Simulation summary

crystal  case  method  remark  local s spin magnetization inside the PAW sphere [electrons]  p-electron spin moment of the atom within its PAW sphere [electrons]  l = 2 spin population in the atom's PAW augmentation sphere [electrons]
low-density non-crystalline InGaZnO₄ (mass density 4.75 g/cm³)  Zn atom (neighbours O at 1.79, 1.82 and 2.27 Å; nearest metal Zn at 2.90 Å; 2.9 Å from the defect) at an O vacancy (charge +1; the missing O was bonded to 1 In, 1 Ga and 2 Zn; nearest metals Zn at 2.1 Å, Ga at 2.2 Å, In at 2.4 Å, Zn at 2.9 Å and Zn at 2.9 Å)  HSE06 on r2SCAN geometries  a learned potential made the glass; this form is never the stable one in HSE06  -0.004  0.002  0.013